DFT results

At the r²SCAN level, BaHf2O6Sr [Fm-3m] shows an energy of formation of -3.73 eV/atom.